Q: What does PET-OMat-S (machine-learned potential) give for a 2D slab of TaVNb2S8?
A: The energy of mixing from TaNbS4 and VNbS4 as such sheets is -4.965 meV/atom.